With r2SCAN meta-GGA, we obtain for hydrogen interstitial in a-InGaZnO4 (hydroxyl O bridging Ga at 1.88 Å, Zn at 2.28 Å and In at 2.31 Å, 1.58 Å between H and the next-closest O, defect in the -1 state) (remark: a learned potential made the glass; this method's wavenumbers just missed their lab check) a ν_O-H (harmonic) of 2643 1/cm, an interatomic distance of the O–H bond of 1.021 Å and a q_Bader(H) of 0.64 e.